Simulation summary

Ge(OMe)4 adsorbed on hydroxylated α-Al2O3(0001), with 15.3 bridging OH per nm², coverage 0.73 per nm², intact by rev-vdW-DF2//r2SCAN+rVV10 (remark: not checked against measurements) => adsorption energy, negative when adsorption is favourable -0.87 eV
Cl in place of one Si atom in the top plane of the Si-terminated MnP-type RhSi(011) surface, b < a < c setting, Cl relaxes off-site by RPBE on rescaled rev-vdW-DF2 geometries (remark: the same calculation in rev-vdW-DF2 missed its lab check on pure metals; metastable, as the impurity lies lower away from the site) => reaction energy for substituting Cl for Si, consuming HCl(g) and yielding ½ H2(g) and Si(s) 1.29 eV, seg. energy (ref. like site at depth 4.2 Å, negative favors this site) -2.68 eV